Co3FeMnPd3 (P4mm) by MACE-MPA-0 (machine-learned potential) → softest optical mode frequency at q = 0 (negative if unstable) 102.1 1/cm